DFT results

formula, symmetry, system, theory, remark, result
kyawthuite (bismuth antimonate), -, "(11-1) face, terminated by O over Bi and O, from the bulk band edges", DFT-HSE06, -, ionization potential (IP) 7.25 eV
LaAsTe, "Pnma, orthorhombic", "(101) face, terminated by LaTe over Te", r2SCAN+rVV10, -, surface energy γ 0.85 J/m^2
W2RhIr5, Amm2, "(011) surface, ending in RhIr over WIr and, on the other side, ending in 2 Ir over WIr", DFT-r2SCAN, -, "averaged surface energy E_surf 3.01 J/m^2; average of the principal surface stresses (mean of both faces, tension positive) 3.3 N/m"
magnesium tin phosphide MgSnP₂, "I-42d, tetragonal", "vacancy on the Sn sublattice, under the most favorable growth conditions for the defect", r2SCAN with HSE06 band edges, further charges may be stable, defect formation energy at the valence band maximum (q = +2) 1.13 eV; defect formation energy at the valence band maximum (q = +1) 1.62 eV; defect formation energy at the valence band maximum (q = 0) 2.20 eV; defect formation energy at the valence band maximum (q = -1) 4.32 eV; defect formation energy at the valence band maximum (q = -2) 6.28 eV; defect formation energy at the valence band maximum (q = -3) 9.04 eV
barium iron oxide Ba₃Fe₂O₆, "I4/mmm, tetragonal", "(001) face, terminated by O over Ba", r2SCAN+U, -, surface energy γ 0.44 J/m^2
Bi₂WO₄(TeO₃)₂, "C2/c, monoclinic", vacancy on the Te sublattice, DFT-HSE06, further charges may be stable, trap level E_t − E_v (2+/1+) 0.02 eV; trap depth E_c − E_t (2+/1+) 3.89 eV; trap level E_t − E_v (1+/0) 1.11 eV; trap depth E_c − E_t (1+/0) 2.80 eV; trap level E_t − E_v (0/4-) 1.72 eV; trap depth E_c − E_t (0/4-) 2.18 eV
silver cadmium aluminum selenide AgCd₂AlSe₄, "I-42m, tetragonal", "(001) face, terminated by a half layer of Cd over 2 Se, from the bulk band edges", r2SCAN+rVV10, -, ionization potential (IP) 5.69 eV
C2H5KN3O4PS, P-1, "neutral P vacancy, P-rich", r2SCAN+rVV10, -, E_f 5.04 eV
L12 VCo₃, -, "(111) face, terminated by VCo₃ over VCo₃", DFT-r2SCAN, -, outward relaxation of surface Co atoms relative to the slab center -0.03 Å; outward relaxation of surface V atoms relative to the slab center -0.02 Å
MgAl2S4, R-3m, Mg vacancy, r2SCAN+rVV10 with HSE06 band edges, further charges may be stable, PL band width W(300 K) for electron capture by the -1 state 0.43 eV
strontium zinc antimonide SrZn₂Sb₂, "P-3m1, trigonal", "interstitial H, under the most favorable growth conditions for the defect", r2SCAN+rVV10 with HSE06 band edges, -, formation energy for E_F in the middle of the band gap 1.24 eV
Hf-Ni-Pt-Cu compound HfNiPtCu, "I-4m2, tetragonal", "(101) face, terminated by Cu over Pt and, on the other side, terminated by Ni over Hf", DFT-r2SCAN, -, "averaged surface energy E_surf 2.36 J/m^2; average of the principal surface stresses (mean of both faces, tension positive) 0.8 N/m"